DFT results

Ba2AlNbO6 in Fm-3m
functional: MACE-MPA-0 (machine-learned potential)
remark: without LO-TO splitting
highest zone-center phonon frequency: 731 cm-1

MoTiAl2 in P4/mmm
functional: SevenNet-l3i5 (machine-learned potential)
remark: doubtful: the cell is unstable against strain in DFT
shear modulus (Hill average): 33.34 GPa
Young's modulus (Hill average): 92.66 GPa
elastic constant C11: 163.5 GPa
elastic constant C12: 149.3 GPa
elastic constant C13: 115.9 GPa
elastic constant C33: 174.9 GPa

Nb6Pt3Cu2Ni in C2/m
functional: r2SCAN meta-GGA
density of states within about 0.4 eV of the Fermi level: 0.656 states/eV per atom
highest zone-centre vibration of the computed cell: 262.5 cm⁻¹
energy of mixing from Nb2PtNi and Nb2PtCu in the P4/mmm structure: -1.941 meV/atom

CdI2-type silicon disulfide in P-3m1, +1.5% axial strain in the [11-20] direction
functional: HSE06+D3(BJ)
theoretical band gap: 2.04 eV

Cu2CdSiSe4 in I-42m
functional: r2SCAN meta-GGA
volume: 22.4 Å³/atom

Ag3AsSe4 in P-43m, -2.4% biaxial strain in the (111) plane
functional: DFT (PBEsol)
density of states within about 0.2 eV of the Fermi level: 0.470 states/eV per atom
energy relative to the unstrained cell: 6.412 meV/atom
mean in-plane stress, positive in tension: -1.655 GPa

B2 barium telluride, -1.5% (001) biaxial strain, out-of-plane dimension fixed
functional: r2SCAN meta-GGA
energy relative to the unstrained cell: 5.588 meV/atom
mean in-plane stress, positive in tension: -1.508 GPa

WCo5 in P-62m
functional: PET-OMat-S (machine-learned potential)
lowest optical phonon at the zone centre (negative if imaginary): 147.2 cm⁻¹

Pd5SnSi in P4/mmm
functional: DFT-LDA
density of states within about 0.2 eV of the Fermi level: 0.136 states/eV per atom

V5Pd in Cmmm
functional: r2SCAN+rVV10
volume: 13.3 Å³/atom

Au2CdGeS3Se in Cm
functional: SevenNet-0 (machine-learned potential)
remark: without LO-TO splitting
highest zone-center phonon frequency: 300 cm-1

nickel gallium sulfide (NiGa2S4) in C2/m
functional: PBE0
largest spin moment on one atom: 1.562 μB